r2SCAN ΔSCF on r2SCAN+rVV10 geometries gives a C atom (in C5H7NiO2; bonded to 3 H and C; one of 2 alike) of the adsorbed product of the step O-H* + Ni(acac)2 → O-Ni(acac)* + Hacac on α-cristobalite SiO2(101) with 4.9 Q³ silanols/nm² (surface coverage 0.61 nm⁻²) (remark: not checked against measurements; the product may have lower forms) a core-level C 1s binding-energy shift (relative to C bonded to 3 H and C in gaseous Ni(acac)2) of 0.24 eV, an initial-state part of the C 1s shift (relative to C bonded to 3 H and C in gaseous Ni(acac)2) of 0.71 eV and a final-state (screening) part of the C 1s shift (relative to C bonded to 3 H and C in gaseous Ni(acac)2) of -0.47 eV.

HSE gives Ni on Ti's site in rutile TiO2 in P42/mnm (charge -1, spin 1/2, about C2h symmetry, nucleus: O with 2 Ti at 1.87 Å and 1 Ni at 2.05 Å, 2.05 Å from the atom with the most spin, mean of 2 alike) a net p spin on the atom (in its PAW sphere) of 0.035 electrons.

r²SCAN predicts that the lithium–titanium complex (Li_i–Ti_Hf) in monoclinic HfO2 (spin magnetic moments of 1 and 0 μB in charge states +2 and +1, respectively) (remark: the same atoms are lower as another defect; one charge would lose its carrier to a band; the host itself traps this carrier about as well; this method missed its lab check) has a transition level above valence band (+2/+1) of -0.33 eV and a transition level below conduction band (+2/+1) of 4.91 eV.

r2SCAN+rVV10 gives the reaction Ni* + 2 Htfac(g) → Ni vacancy holding 2 H + Ni(tfac)2(g) (tfac = trifluoroacetylacetonate) at a top Ni atom (originally bonded to 5 O) on bare NiO(100) (1.38 nm² cell) (remark: this method missed its lab check on which materials etch; another spin state is close in energy) an overall reaction energy per atom removed of -0.09 eV.